Simulation summary

crystal, system, method, remark, site spin magnetisation (Voronoi-cell integration) [electrons]
m-hafnia, "Nb–O defect pair (Nb(Hf)–O(i)), charge 0, spin 1/2, about C1 symmetry, nucleus: Hf with 8 O at 2.04 to 2.36 Å, 2.18 Å from the atom with the most spin", PBEsol on HSE06 geometries, this charge is never the stable one, -0.009